{"formula": "bare monoclinic ZrO2(-111)", "case": "ordered monolayer of the sulfonic acid C12H26O3S (R-SO3H → RSO3* + H*, R = dodecyl, H* on a surface anion), 2.25 molecules per nm², 1 per cell", "xc": "rev-vdW-DF2", "remark": "this kind of calculation missed its lab check; such tilts were far too large", "inclination of the molecular tails to the surface normal [degrees]": 67}
{"formula": "the gas-phase ion-pair formation e⁻ + CaI2 → CaI⁺ + I⁻ + e⁻", "xc": "r2SCAN-D4//ωB97X-D3(BJ)", "remark": "not checked against measurements", "thermodynamic threshold energy at 0 K [eV]": 6.60}
{"formula": "amorphous 10:1:1 indium-gallium-zinc oxide", "case": "O atom (neighbours In at 2.10 Å (which has 6 O), In at 2.17 Å (7 O), In at 2.26 Å (6 O), In at 2.58 Å (6 O)), quenched sample no. 2, free of defects, convolved with a 1 eV broadening function, energies calibrated on the observed peak of ZnO", "xc": "r2SCAN with half a core hole", "remark": "such values missed their lab check; a learned potential made the glass", "O K-edge absorption onset at a cross section of 0.25 Mb [eV]": 531.16, "centre of gravity of the oxygen K-edge X-ray absorption spectrum over 528–548 eV [eV]": 537.99, "E_peak (O K-edge XAS, peak 1 of 2) [eV]": 533.2, "O K-edge NEXAFS peak energy (2nd peak out of 2) [eV]": 538.0}
{"formula": "interstitial H in amorphous In-Ga-Zn-O with an In:Ga:Zn atomic ratio of 3:1:1", "case": "number of atoms: 168, sample index: 1, Fermi level: CBM, reference: ½H₂", "xc": "HISS", "remark": "a learned potential made the glass; not checked against measurements", "E_form (q = +1, most stable site) [eV]": -1.00, "minimum E_form over sites (q = -1, non-hydride structures omitted at q = -1) [eV]": 0.65}
{"formula": "interstitial O in amorphous In-Ga-O with an In/Ga atomic ratio of 1/2", "case": "at a site where it rests at charge 0 as a peroxide ion, with O bonded to Ga at 1.95 Å, In at 2.31 Å, In at 2.54 Å, and O bonded to In at 2.19 Å, In at 2.22 Å, In at 2.49 Å, Fermi level at the conduction band minimum, against ½O2", "xc": "HISS", "remark": "a learned potential made the glass; not checked against measurements, and a related check on crystals missed; one site in one model", "E_f (q = 0) [eV]": 0.93, "E_f (q = -2) [eV]": -2.75}
{"formula": "low-density amorphous InGaZnO₄ (5.53 g/cm³)", "case": "O atom (bonded to 1 In and 2 Ga; 3.99 Å from the defect) at an O vacancy (charge +2; the missing O was bonded to 2 In and 1 Ga; nearest metals In at 2.2 Å, Ga at 2.3 Å, In at 2.4 Å, In at 3.3 Å and Ga at 3.6 Å)", "xc": "LAK on r2SCAN geometries", "remark": "such values missed their lab check; a learned potential made the glass", "¹⁷O quadrupolar coupling constant C_Q [MHz]": 5.12}
{"formula": "CH₄ on an initially clean (010) face of NiSi, orthorhombic Pnma cell, shortest axis b", "case": "associative (non-dissociative) adsorption at 0.89 nm⁻²", "xc": "r2SCAN+rVV10", "remark": "not checked against measurements; the thin slab distorts; the surface is metastable, as it has a lower form", "energy of adsorption, negative when adsorption is favorable [eV]": -0.19}
{"formula": "antiperovskite Sc₃TlC", "case": "r2SCAN-optimized geometry", "xc": "PBEsol + Boltzmann transport with a constant mean free path", "remark": "the same calculation in r2SCAN missed its lab check; its Fermi surface is small, so slight doping could change this greatly", "low-field ordinary Hall constant at 295 K (positive if hole-like) [×10⁻¹⁰ m³/C]": -109}
{"formula": "gaseous CH3C(CH3)C(CH3)CH3", "xc": "PBE0-D3(BJ)", "dipole moment μ [D]": 0.00, "highest occupied molecular orbital energy [eV]": -6.35, "calculated HOMO–LUMO energy gap [eV]": 6.18, "zero-point vibrational energy (ZPVE) [kJ mol⁻¹]": 429.6, "Sm° (T = 298 K) [J/(mol K)]": 357}
{"formula": "bare (001)-oriented monoclinic HfO₂ surface", "case": "ordered monolayer of the thiol C12H23F3S (R-SH → RS* + H*, R = 12,12,12-trifluorododecyl, H* on a surface anion), areal density 3.79 nm⁻², 1-molecule supercell", "xc": "rev-vdW-DF2", "remark": "this kind of calculation missed its lab check; such tilts were far too large", "inclination of the molecular tails to the surface normal [degrees]": 49}
{"formula": "a-Al₂O₃ (7.2 OH/nm²)", "case": "reaction O-H* + MoO2Cl2 → O-MoO2Cl* + HCl at a full inhibitor layer of HCOOH (bound by HCOOH + OH* → CHO2* + H2O; 4.5 per nm²), simulation cell cross-section 1.11 nm²", "xc": "r2SCAN+rVV10", "remark": "an unconfirmed saddle; one patch of a glass that a learned potential made; the slab has a lower form", "length of the reacting H–Cl bond in the transition-state structure [Å]": 1.39, "length of the reacting Mo–O bond in the transition-state structure [Å]": 2.01, "length of the reacting O–H bond in the transition-state structure [Å]": 1.51, "length of the reacting Mo–Cl bond in the transition-state structure [Å]": 2.77}
{"formula": "gas-phase dissociation AlH(NEtMe2) → AlH + NEtMe2", "xc": "r2SCAN-D4//ωB97X-D3(BJ)", "remark": "not checked against measurements", "bond cleavage energy at 0 K [eV]": 0.80}
{"formula": "clean (0001) facet of Ru", "case": "reaction Ru(C6H6)(chd) → C12H13Ru* + H* (by C-H scission; Ru(C6H6)(chd) = (benzene)(1,3-cyclohexadiene)ruthenium) at a full inhibitor layer of (dimethylamino)trimethylsilane (bound by SiMe3(NMe2) → SiC5H14N* + ½ H2; 1.9 per nm²), less one molecule per cell,, 1.57 nm² slab cell, gas phase at 10 Pa", "xc": "transition-state theory on optB88-vdW//r2SCAN+rVV10", "remark": "not checked against measurements; a higher saddle may lie on the way; assumes that the H is carried off; with estimated vibrations", "log10 of net reaction events per site per second at 150 °C, disregarding competing reactions": 4.2, "log10 of net reaction events per site per second at 250 °C, disregarding competing reactions": 4.2, "log10 of net reaction events per site per second at 350 °C, disregarding competing reactions": 4.1}
{"formula": "amorphous 4:2:3 indium-gallium-zinc oxide", "case": "In atom (bonded to 6 O; 3.83 Å from the defect) at interstitial H (charge -1; as H on metal; nearest metals In at 1.9 Å, In at 1.9 Å, Ga at 2.8 Å, Ga at 2.9 Å and In at 3.2 Å)", "xc": "LAK on r2SCAN geometries", "remark": "such values missed their lab check, which had only other elements; a learned potential made the glass; usually not the lowest form at this charge", "¹¹⁵In nuclear quadrupole coupling constant (C_Q) [MHz]": -99}
{"formula": "amorphous In-Ga-Zn oxide (In:Ga:Zn = 1:4:1)", "case": "O atom (bonded to 2 In and 2 Ga; 3.34 Å from the defect) at interstitial H (charge +1; as a hydroxyl; nearest metals Ga at 2.5 Å, Ga at 2.5 Å, Ga at 2.7 Å, Ga at 2.7 Å and Ga at 2.8 Å)", "xc": "LAK on r2SCAN geometries", "remark": "such values missed their lab check; a learned potential made the glass; the sign means little, as η is near 1", "¹⁷O quadrupolar coupling constant C_Q [MHz]": 1.88}
{"formula": "InP", "sg": "F-43m", "case": "Ti on In's site at the coherent twin boundary on (111), a rotation twin, charge +1", "xc": "r2SCAN (VASP)", "remark": "not checked against measurements; uncertain by about 0.005 eV from the potential step across the fault", "dopant segregation energy at the site closest to the fault plane, taken from the side of the polar fault with the lower dopant energy, negative values meaning segregation is favored [eV]": -0.026}
{"formula": "alpha-quartz silica", "sg": "P3₂21", "case": "substitutional P on the Si site, charge 0, spin 1/2, about C2 symmetry, nucleus: Si with 4 O at 1.60 to 1.63 Å, 3.06 Å from the atom with the most spin, mean of 2 alike", "xc": "PBEsol on HSE06 geometries", "remark": "this charge is never the stable one; the isotropic part lacks core polarization", "Fermi-contact hyperfine coupling a for silicon-29 [MHz]": -0.34, "²⁹Si anisotropic HFCC A_aniso (A∥ = A_iso + 2A_aniso) [MHz]": 0.29}
{"formula": "third transition state for Si–N bond breaking in silicon nitride wet etching by aqueous H₂SO₄ (cluster model Si(NHSiH₃)₂(OH)-NHSiH₃)", "case": "3 further explicit waters, etchant at 1 mol/L, its parts already together, associative path; at this point: Si-N breaks", "xc": "ωB97M-V/SMD//B3LYP-D4", "Si-N WBO (bond to leaving group)": 0.14, "IAO charge on the central Si atom [e]": 1.82, "IAO partial charge of the leaving nitrogen atom [e]": -0.98}
{"formula": "antipolar orthorhombic ZrO₂ (space group Pbca) with substitutional molybdenum at 12.5% of cation sites and charge-compensating vacancies at 6.25% of cation sites", "case": "fully relaxed, single Zr₂₆Mo₄O₆₄ SQS", "xc": "r2SCAN+rVV10", "cell volume normalized per cation site [Å^3]": 33.09}
{"formula": "Zr4Al3", "sg": "P6/mmm", "case": "interstitial N", "xc": "r2SCAN", "point-defect relaxation volume from a 189-site supercell calculation [Å^3]": 11.1, "shortest defect–Zr distance [Å]": 2.03, "Q_Bader(N), defect atom [e]": -1.74}
{"formula": "HfO₂:(Sc,Nb) in the polar Pca2₁ phase, on 6.25% and 6.25% of cation sites respectively", "case": "zero stress, single Hf₂₈Sc₂Nb₂O₆₄ SQS, homogeneous polarization switching via Pbcm, O ions crossing the cation planes", "xc": "LDA", "remark": "the same calculation in r2SCAN+rVV10 missed its lab check; real films switch at far lower fields", "theoretical intrinsic coercivity from the steepest slope of the polarization-reversal path, forward [MV/cm]": 18.2, "intrinsic coercive field from max. dE/dP along the path, backward switching [MV/cm]": 18.0}
{"formula": "bixbyite indium oxide", "sg": "Ia3̄", "case": "O self-interstitial complexed with substitutional Ga on the In site, charge +2, C1 symmetry, local vibrational mode: the highest of 2", "xc": "r2SCAN", "remark": "its lab check passed, but had no case like this", "harmonic frequency [cm-1]": 905, "ω_harm (¹⁶O→¹⁸O at defect O) [cm-1]": 878}
{"formula": "a-TiO₂ (4.1 OH/nm²)", "case": "reaction [C2H5O]* + Ru(tmm)(CO)3 → [C2H5O]Ru(tmm)(CO)2* + CO (Ru(tmm)(CO)3 = tricarbonyl(trimethylenemethane)ruthenium) at a full inhibitor layer of ethanol (bound by EtOH + OH* → C2H5O* + H2O; 4.1 per nm²), less one molecule per cell,, 1.46 nm² slab cell, gas phase at 10 Pa", "xc": "transition-state theory on rev-vdW-DF2//r2SCAN+rVV10", "remark": "not checked against measurements; an unconfirmed saddle; one patch of a glass that a learned potential made; with estimated vibrations", "log10 of net reaction events per site per second at 150 °C, disregarding competing reactions": -15.2, "log10 of net reaction events per site per second at 250 °C, disregarding competing reactions": -12.5, "log10 of net reaction events per site per second at 350 °C, disregarding competing reactions": -10.7}
{"formula": "surface reaction Ti(NH₂)Cl₂_ads → Ti(NH)Cl₂_ads + H_ads on TiN(100), N/Ti termination", "xc": "harmonic transition-state theory on rev-vdW-DF2", "remark": "this method missed its lab check on barriers", "log10(kf/s⁻¹) at 200 °C": 3.9, "log10(kf/s⁻¹) at 300 °C": 5.4, "log10(kf/s⁻¹) at 400 °C": 6.5, "log10 of the reverse reaction rate per site in s⁻¹ at unit coverages and 300 °C": 7.7}